Simulation summary

## the reaction Al(CH3)3Cl* + ScCl2* → Al(CH3)2Cl* + Sc(CH3)Cl2* on Al/Sc-terminated Al3Sc(111)
harmonic transition-state theory on r²SCAN+rVV10//rev-vdW-DF2 results
remark: the same calculation in rev-vdW-DF2 missed its lab check on barriers; an adsorbate has partly split; the saddle is only one stage's, and another may be higher; DFT didn't follow the whole path
log10 of the forward rate constant in s⁻¹ (200 °C, per site at unit coverages): 10.6
log10 of the forward rate constant in s⁻¹ (300 °C, per site at unit coverages): 10.9
log10 of the forward rate constant in s⁻¹ (400 °C, per site at unit coverages): 11.2

## SiCl4* decomposition to SiCl3* + Cl* on the Si termination of C49-TiSi2(021) in the a < c < b cell setting
optB88-vdW//rev-vdW-DF2 results
remark: not checked against measurements
reaction energy (each species adsorbed separately): -1.15 eV

## transition state 2 of the Ge(SiH3)(OH)2-SiH3 + HF2⁻ reaction in aqueous solution (Ge–Si scission, cluster model of SiGe), 3 further explicit waters, etchant at 1 mol/L, associative path; at this point: Ge-Si breaks
ωB97M-V/SMD//B3LYP-D4 results
Ge-Si Wiberg bond order (bond to the leaving group): 0.12
intrinsic atomic orbital charge on the central Ge: 1.32 e
intrinsic atomic orbital charge on the leaving Si: -0.28 e

## Cl-covered GaAs(110) at a coverage of 17.7 Cl atoms/nm², starting from the clean surface, 1.35 nm² surface cell
r²SCAN+rVV10 results
remark: a rebuilt layer, which a real surface needn't reach; from a provisional projection
mean ICOHP of the intact back bonds to Ga before the modification (surface As bonded to 1 Cl of the added atoms): -5.55 eV
mean ICOHP of the intact back bonds to Ga after the modification (surface As bonded to 1 Cl of the added atoms): -4.92 eV

## gas-phase oxidative-addition pathway from Pt(CH3)2 + NH3 to PtH(CH3)2(NH2)
ωB97X-D3(BJ) results
remark: a species has a lower, rearranged form
N-H distance (broken bond, in the product): 3.35 Å
N-H Mayer bond order (broken bond, in the product): 0.06
Pt-N distance (new bond in the product): 1.96 Å
Pt-N Mayer bond order (new bond in the product): 0.87
Pt-H distance (new bond in the product): 1.54 Å
Pt-H Mayer bond order (new bond in the product): 0.84

## low-density non-crystalline InGaZnO4 (mass density 5.24 g/cm³), Ga atom (neighbours O at 1.83, 1.83, 1.85 and 1.92 Å; nearest metal Zn at 3.02 Å), melt-quench model no. 6, without defects
LAK ΔSCF on r²SCAN geometries results
remark: not checked against measurements; a learned potential made the glass
core-level Ga 2p binding-energy shift (relative to its element's mean in the defect-free film): -0.16 eV

## polar o-ZrO2 with 6.25% of the cations replaced by Tb and 1.56% of the O sites left vacant as compensation, cell and ions relaxed to zero stress, single Zr30Tb2O63 SQS cell
r²SCAN+rVV10 results
volume per cation site: 34.36 Å³
mean polar displacement of the anions from their fluorite sites: 0.262 Å

## the reaction MoCp(CO)2* → Mo(CO)2* + (Cp)* on Mo(321)
rev-vdW-DF2 results
remark: this method missed its lab check; the saddle has no imaginary mode on a rigid slab; the barrier may be too low, as DFT didn't follow the whole path; the saddle is mainly another motion than the bond's breaking
activation barrier from the adsorbed reactant: 0.32 eV

## wz-GaN with a cation-site Lu concentration of 8.33%, (0001) layer biaxially strained by +2%, one Ga44Lu4N48 quasirandom cell, no configurational averaging
r²SCAN+rVV10 results
density: 6.395 g/cm³
effective polar phonon frequency (perpendicular to c): 515 cm-1
effective polar phonon frequency (along c): 486 cm-1

## gaseous Zn(OtBu)2, name: bis(tert-butoxo)zinc
PBE0-D3(BJ)//ωB97X-D3(BJ) results
remark: not checked against measurements
vertical ionization energy: 8.93 eV
adiabatic ionization energy: 8.72 eV
adiabatic electron affinity: 0.47 eV
anion vertical detachment energy: 1.73 eV

## wurtzite GaN (P63mc), vacancy of Ga next to interstitial H, charge -1, spin 1/2, about C1 symmetry, nucleus: Ga with 4 N at 1.92 to 1.95 Å, 1.94 Å from the atom with the most spin
PBEsol on HSE06 geometries results
remark: the isotropic part lacks core polarization
isotropic ⁶⁹Ga hyperfine coupling a: -72.5 MHz
axial ⁶⁹Ga hyperfine coupling b (A∥ = a + 2b): 3.11 MHz

## surface step SiI2(ads) → SiI(ads) + I(ads) on CsCl-structured RuSi(110) with mixed Ru/Si termination
RPBE//rev-vdW-DF2 results
remark: not checked against measurements
reaction energy (each species adsorbed separately): -0.69 eV

## hexagonal close-packed titanium, Pt on a lattice site (Pt_{Ti})
r2SCAN meta-GGA results
remark: the same calculation in PBEsol missed its lab check
lowest principal value of the elastic dipole (positive if it expands the crystal): -3.7 eV
middle principal value of the elastic dipole (positive if it expands the crystal): -3.7 eV
highest principal value of the elastic dipole (positive if it expands the crystal): -3.4 eV

## substitutional Er on the Li site at the 180° (11-20) domain wall of LiNbO3 (R3c), wall of Y type, charge +2, defect at (0.25, 0.25, 0.25) in the non-polar parent phase's rhombohedral cell, coverage of one defect per 82 Å² of wall
LDA on r²SCAN+rVV10 geometries results
remark: not checked against measurements; uncorrected for its images' field, which can attract the wall
barrier for the wall to step through the defect (easier direction): 0.086 eV
barrier for the wall to step through the defect (harder direction): 0.124 eV
highest overall climb for the wall to pass the defect (easier direction): 0.198 eV
highest overall climb for the wall to pass the defect (harder direction): 0.202 eV

## amorphous In-Ga-Zn oxide (In:Ga:Zn = 1:1:2), Ga atom (bonded to 4 O at 1.85 to 1.92 Å), defect-free, quenched sample 3
LAK on r²SCAN geometries results
remark: such values missed their lab check; a learned potential made the glass
quadrupole coupling C_Q of ⁷¹Ga: 17.5 MHz

## Cl/Si(110), neutral Sn atom on Si's site, 1.25 nm² surface cell
r²SCAN+rVV10 results
remark: this method missed its lab check; includes the strain of a crowded layer
segregation energy from the sixth atomic layer to the top atomic layer (negative if favourable): 0.18 eV
segregation energy from the sixth atomic layer to the second atomic layer (negative if favourable): -0.05 eV
segregation energy from the sixth atomic layer to the third atomic layer (negative if favourable): -0.05 eV
segregation energy from the sixth atomic layer to the fourth atomic layer (negative if favourable): -0.04 eV